We ran PBE0-D3(BJ)/SMD//B3LYP-D4 with no outer waters on the aqueous conversion of [In(C4H5O6)(H2O)5]²⁺ (octahedral, singlet, ligand bound by 1 carboxyl O, protonated at alcohol O ×2 and carboxyl O) to [In(C4H5O6)(H2O)4]²⁺ (octahedral, singlet, ligand bound by 1 alcohol OH and 1 carboxyl O, protonated at alcohol O, carboxyl O and coordinated alcohol O) (balanced by liquid water; ligand, in any protonation state: L-tartrate) (remark: not checked against measurements) and found that its standard Gibbs energy change at 25 °C is 1.0 kJ mol⁻¹. We ran HSE06-D3(BJ)//r2SCAN+rVV10 with a ωB97M-V cluster correction on the etch step (*O)2SiCl2 + HF(g) → (*O)SiCl2F + *OH (HF breaking the Si-O back bond) on low-quartz SiO$_{2}$ (0001) surface covered with geminal silanols at 9.7 OH groups per nm² (lateral cell size: 1.44 nm²) (remark: r2SCAN+rVV10 missed its lab check on barriers) and found that its activation barrier relative to the adsorbed reactants is 1.64 eV, its energy of the transition state with respect to the infinitely separated reactants is 1.20 eV and its backward activation energy E$_{a}$,b is 1.09 eV. We ran PBEsol on r2SCAN geometries on an extra Ru atom in borophosphosilicate glass at a 3:2:14 ratio of B to P to Si (E$_{F}$ = E$_{CBM}$ − E$_{g}$/2) (remark: not checked against measurements; the glass is a bond-switching model) and found that its stable charge state q is 0.00 e. When dissociation of cyclo[CH(SiI)CHCHCHCH]* into cyclo[CH(Si)CHCHCHCH]* and I* on Si-terminated C54-TiSi$_{2}$(111) is calculated with rev-vdW-DF2 (remark: this method missed its lab check; no saddle, as the path falls straight to the products), the barrier along the proposed path, relative to the adsorbed reactant is 0.21 eV. We ran transition-state theory on HSE06-D3(BJ)//r2SCAN+rVV10 on MoCl5 adsorbed on a full inhibitor layer of acetic acid (bound by AcOH + OH* → C2H3O2* + H2O; 5.4 per nm²) on a-Al$_{2}$O$_{3}$ with a surface OH coverage of 7.2 per nm² (1.11 nm² periodic slab model) (remark: not checked against measurements; one patch of a glass that a learned potential made; the reference layer relaxed to a lower form; the slab has a lower form; with estimated vibrations) and found that its activation energy for molecular desorption from the Arrhenius equation at 400 °C is 1.12 eV, its log10 of the molecular desorption rate constant in s⁻¹ at 250 °C is 8.6, its log10 of the molecular desorption rate constant in s⁻¹ at 400 °C is 11.0 and its log10 of the molecular desorption rate constant in s⁻¹ at 550 °C is 12.6. When the reaction (EtCp)* → cyclo[C(CHCH3)CHCHCHCH]* + H* on Rh(111) is calculated with harmonic transition-state theory on RPBE//rev-vdW-DF2, the decadic logarithm of the forward rate coefficient in s⁻¹ at 200 °C is 8.9, the decadic logarithm of the forward rate coefficient in s⁻¹ at 300 °C is 9.7, the decadic logarithm of the forward rate coefficient in s⁻¹ at 400 °C is 10.2 and the log10 of the reverse rate coefficient in s⁻¹ per surface site at 300 °C, for unit coverages of the reacting species is 6.7. When an O atom (bonded to 1 In and 3 Zn; to 1 In and 2 Zn without the defect; 3.10 Å from the defect) at an O vacancy (charge 0; the missing O was bonded to 2 In and 2 Zn; nearest metals Zn at 1.7 Å, In at 1.8 Å, In at 2.0 Å, Zn at 2.4 Å and Zn at 3.1 Å) in In-Ga-Zn oxide (amorphous, 5:1:6 metal atomic ratio) is calculated with LAK on r2SCAN geometries (remark: such values missed their lab check; a learned potential made the glass), the C_Q(¹⁷O) is 3.62 MHz. We ran binary-encounter-Bethe (BEB) theory on Hartree-Fock orbitals with an ωB97M-V threshold on gaseous Te(NMe2)(OH) (name: (dimethylamido)(hydroxo)tellurium) (remark: not checked against measurements) and found that its 70 eV total electron ionisation (EI) cross-section is 14.0 Å², its 100 eV total electron ionisation (EI) cross-section is 13.5 Å², its 200 eV total electron ionisation (EI) cross-section is 10.7 Å², its 500 eV total electron ionisation (EI) cross-section is 6.24 Å² and its 1000 eV total electron ionisation (EI) cross-section is 3.78 Å². We ran r2SCAN ΔSCF on an O atom (of a hydroxyl; neighbours Ga at 1.81 Å (which has 4 O), Zn at 1.96 Å (4 O); H at 1.034 Å; 1.03 Å from the defect) at interstitial H (charge +1; as a hydroxyl; nearest metals Ga at 2.2 Å, Zn at 2.3 Å, Zn at 2.4 Å, In at 3.1 Å and Ga at 3.1 Å) in amorphous InGaZnO4 of low density (4.75 g/cm³) (remark: a learned potential made the glass; includes a lasting rearrangement of the glass; without the cell's charged background, about 0.2 eV higher per unit of positive charge) and found that its O 1s core-level shift (CLS) from the mean O binding energy in the pristine film is 1.41 eV. When the etch step *IrF2 + *F → IrF3(g) (the Ir is an adatom, and takes F from the terrace) on Ir(111) with 1.0×10¹⁴ cm⁻² F adsorbed on the terrace (in-plane supercell area: 1.02 nm2) is calculated with r2SCAN+rVV10 (remark: the saddle may be that of another motion), the ZPVE correction to the reaction barrier is -0.01 eV. When an O atom (bonded to 3 Ga; 3.26 Å from the defect) at interstitial H (charge -1; as a hydroxyl; nearest metals Ga at 2.5 Å, Ga at 2.5 Å, Ga at 2.7 Å, Ga at 3.0 Å and Ga at 3.1 Å) in indium gallium oxide (amorphous, 1 In per 5 Ga) is calculated with r2SCAN (remark: such values missed their lab check; a learned potential made the glass; metals trap two of the electrons, and in HSE06 such forms are almost never as stable as charge +1; includes a lasting rearrangement of the glass), the C_Q(¹⁷O) is 6.31 MHz and the electric-field-gradient (EFG) asymmetry η is 0.39. We ran r2SCAN on the 18 In atoms in In-Ga-Zn oxide (amorphous, 1:2:1 metal atomic ratio) (pristine, quenched model 3) (remark: not checked against measurements; a learned potential made the glass) and found that its initial-state σ(ΔE$_{B}$) of In 1s across atoms is 0.22 eV, its lowest initial-state In 1s BE shift relative to the site average is -0.46 eV and its maximum initial-state In 1s binding-energy shift relative to the mean over these atoms is 0.35 eV.